First-principles data

MgYCu2 (space group Fm-3m, cubic), palladium substitutional on copper, 6.25% Pd by HSE06 → density of states within about 0.4 eV of the Fermi level 0.580 states/eV per atom
Mo2C (space group Pbcn) by BEEF-vdW → density of states within about 0.4 eV of the Fermi level 0.599 states/eV per atom